Task: estimate the r2SCAN with HSE06's shift result for amorphous Si37Te40Se23 (remark: a learned potential made the glass; this method failed a lab check: Tauc gap, between like materials).
Answer: calculated Tauc gap 1.49 eV

Q: What does r2SCAN with HSE06's shift give for amorphous Hf58Si27Al15 oxide (remark: a learned potential made the glass)?
A: The calculated Tauc gap is 5.76 eV and the refractive index at 633 nm is 1.868.

Q: What does r2SCAN with HSE06's shift give for amorphous Ge27Se59Te14 (remark: a learned potential made the glass; this method failed a lab check: Tauc gap, between like materials)?
A: The calculated Tauc gap is 1.27 eV.

Q: What does r2SCAN with HSE06's shift give for amorphous B45Al32Y23 oxide (remark: a learned potential made the glass)?
A: The calculated Tauc gap is 6.46 eV and the refractive index at 633 nm is 1.684.

Task: estimate the r2SCAN with HSE06's shift result for melt-quenched amorphous Ga0.24As0.34Se0.42 (remark: a learned potential made the glass; this method failed a lab check: Tauc gap, between like materials).
Answer: calculated Tauc gap 1.40 eV

Task: estimate the r2SCAN with HSE06's shift result for melt-quenched amorphous As0.42Se0.58 (remark: a learned potential made the glass; this method failed a lab check: Tauc gap, between like materials).
Answer: calculated Tauc gap 1.60 eV

Task: estimate the r2SCAN with HSE06's shift result for melt-quenched amorphous Nb0.78Si0.15Ti0.07O2.39 (remark: a learned potential made the glass).
Answer: calculated Tauc gap 4.31 eV and refractive index at 633 nm 2.020

Q: What does r2SCAN with HSE06's shift give for amorphous Si39B31Al15Ti15 oxide (remark: a learned potential made the glass)?
A: The calculated Tauc gap is 4.56 eV and the refractive index at 633 nm is 1.608.

Q: What does r2SCAN with HSE06's shift give for melt-quenched amorphous Hf0.48Al0.29Zr0.23O1.855 (remark: a learned potential made the glass)?
A: The calculated Tauc gap is 5.43 eV and the refractive index at 633 nm is 2.035.

Q: What does r2SCAN with HSE06's shift give for melt-quenched amorphous B0.63Mg0.23Si0.09P0.05O1.48 (remark: a learned potential made the glass)?
A: The calculated Tauc gap is 7.17 eV and the refractive index at 633 nm is 1.508.

Task: estimate the r2SCAN with HSE06's shift result for melt-quenched amorphous aluminum boron silicon barium oxynitride (B/(Al+B+Si+Ba) = 0.31, Si/(Al+B+Si+Ba) = 0.18, Ba/(Al+B+Si+Ba) = 0.08, N/(N+O) = 0.34) (remark: a learned potential made the glass).
Answer: calculated Tauc gap 4.96 eV and refractive index at 633 nm 1.754

Q: What does r2SCAN with HSE06's shift give for melt-quenched amorphous Hf0.89Ba0.11O1.89 (remark: a learned potential made the glass)?
A: The calculated Tauc gap is 5.58 eV and the refractive index at 633 nm is 2.021.

Task: estimate the r2SCAN with HSE06's shift result for melt-quenched amorphous In0.83Si0.1W0.07O1.66 (remark: a learned potential made the glass).
Answer: calculated Tauc gap 2.93 eV and refractive index at 633 nm 2.060

Q: What does r2SCAN with HSE06's shift give for amorphous Hf70Al24Sr6 oxide (remark: a learned potential made the glass)?
A: The calculated Tauc gap is 5.69 eV and the refractive index at 633 nm is 1.993.

Task: estimate the r2SCAN with HSE06's shift result for melt-quenched amorphous silicon boron oxynitride (B/(Si+B) = 0.08, N/(N+O) = 0.8) (remark: a learned potential made the glass).
Answer: calculated Tauc gap 4.75 eV and refractive index at 633 nm 1.919

Task: estimate the r2SCAN with HSE06's shift result for melt-quenched amorphous Ge0.22Si0.27Te0.23Se0.28 (remark: a learned potential made the glass; this method failed a lab check: Tauc gap, between like materials).
Answer: calculated Tauc gap 1.10 eV

Q: What does r2SCAN with HSE06's shift give for melt-quenched amorphous Zr0.62Hf0.2Si0.18O2 (remark: a learned potential made the glass)?
A: The calculated Tauc gap is 5.23 eV and the refractive index at 633 nm is 2.081.

Q: What does r2SCAN with HSE06's shift give for amorphous Ta45Hf28Sc21La6 oxide (remark: a learned potential made the glass)?
A: The calculated Tauc gap is 4.89 eV and the refractive index at 633 nm is 2.117.

Task: estimate the r2SCAN with HSE06's shift result for melt-quenched amorphous Al0.51Si0.39Zr0.1O1.745 (remark: a learned potential made the glass).
Answer: calculated Tauc gap 5.71 eV and refractive index at 633 nm 1.659

Task: estimate the r2SCAN with HSE06's shift result for amorphous Zr36Al26La26Ti12 oxide (remark: a learned potential made the glass).
Answer: calculated Tauc gap 4.63 eV and refractive index at 633 nm 2.049

Task: estimate the r2SCAN with HSE06's shift result for melt-quenched amorphous Al0.64Si0.26Mg0.1O1.58 (remark: a learned potential made the glass).
Answer: calculated Tauc gap 5.78 eV and refractive index at 633 nm 1.628

Q: What does r2SCAN with HSE06's shift give for melt-quenched amorphous hafnium zirconium lanthanum oxynitride (Zr/(Hf+Zr+La) = 0.36, La/(Hf+Zr+La) = 0.25, N/(N+O) = 0.4) (remark: a learned potential made the glass)?
A: The calculated Tauc gap is 3.39 eV and the refractive index at 633 nm is 2.404.

Task: estimate the r2SCAN with HSE06's shift result for melt-quenched amorphous Ge0.31As0.26P0.12Se0.31 (remark: a learned potential made the glass; this method failed a lab check: Tauc gap, between like materials).
Answer: calculated Tauc gap 0.856 eV

Q: What does r2SCAN with HSE06's shift give for melt-quenched amorphous Hf0.54Zr0.35Ba0.11O1.89 (remark: a learned potential made the glass)?
A: The calculated Tauc gap is 5.31 eV and the refractive index at 633 nm is 2.066.